Lu2Mn3NiGe4 (C222)
functional: r²SCAN
remark: doubtful
formation enthalpy: -0.52 eV/atom